First-principles data

monoclinic BaC3Cd2N6 (C2/m) was studied in BEEF-vdW, where its alloy formation enthalpy from the R-3m parent compounds CdCN2 and BaCN2 equals 12.21 meV/atom.